{"formula": "Co_6 on TiN(111) with the next N plane completely substituted by O", "case": "lowest-energy isomer identified, without surface reaction", "xc": "RPBE", "remark": "the same calculation in r2SCAN+rVV10 missed its lab check; an idealized termination", "cluster binding energy per atom vs. separated adatoms on the surface (positive = bound) [eV]": 0.47, "detachment energy of one atom to an isolated adatom [eV]": 0.68, "per-atom energy with the bulk metal as zero [eV]": 1.81, "cluster binding energy per atom with respect to atoms in vacuum (> 0 if bound) [eV]": 2.55, "dissociation energy into adsorbed 4-atom and 2-atom clusters [eV]": 1.84}
{"formula": "Sb_4 on the (101) surface of α-cristobalite SiO₂ bearing 4.9 F atoms per nm²", "case": "lowest-energy isomer identified, without surface reaction", "xc": "GGA-PBEsol", "remark": "the same calculation in r2SCAN+rVV10 missed its lab check", "cluster binding energy per atom vs. separated adatoms on the surface (positive = bound) [eV]": 2.61, "detachment energy of one atom to an isolated adatom [eV]": 4.34, "cluster binding energy per atom with respect to atoms in vacuum (> 0 if bound) [eV]": 2.64, "dissociation energy into adsorbed 2-atom and 2-atom clusters [eV]": 3.45}
{"formula": "Au_3 on Si(100)-(2×1) fully terminated by H at one H per dimer atom", "case": "lowest-energy structure found, surface reactions included", "xc": "r²SCAN+rVV10", "remark": "this method missed its lab check; it reacts with the surface, and a lower structure may well be missing", "cluster binding energy per atom vs. separated adatoms on the surface (positive = bound) [eV]": 0.46, "per-atom energy with the bulk metal as zero [eV]": 0.97, "cluster binding energy per atom with respect to atoms in vacuum (> 0 if bound) [eV]": 2.85}